Computed values

Cl1 Ga1 Se1 (P63mc) was studied in DFT-r2SCAN, where its electron effective mass m* equals 0.21 m₀.